Calculated properties

compound, space group, theory, calculated band gap Eg [eV]
Cs2V5O13, "I4mm, no. 107", HSE06 hybrid DFT, 2.45
SrIF, P4/nmm, PBE0, 6.14
Sc2TcO5, "P1, no. 1", r2SCAN meta-GGA, 1.82
LiZnIn3P4, "P-4m2, no. 115", HSE06 hybrid DFT, 1.48